DFT results

Compound, Symmetry, System, Functional, Result
C3H3BrN2O3, "P21/m, No. 11", pressure: 6 GPa, HSE06+D3, longest Br–X distance (X = first-shell neighbor) 1.819 angstrom; dilatation ΔV/V -22.56 %
PbH3Br, "Cmc21, No. 36", pressure: 7.5 GPa, HSE06+D3, longest Br–X distance (X = first-shell neighbor) 2.957 angstrom; dilatation ΔV/V -28.05 %
C4H5BrClN3, "P-1, No. 2", -, HSE06+D3, longest Br–X distance (X = first-shell neighbor) 1.869 angstrom
C26H12Br4GaS14, "P21/m, No. 11", +1.6% isotropic strain within the (001) plane, r2SCAN+D3(BJ), longest Br–X distance (X = first-shell neighbor) 2.345 angstrom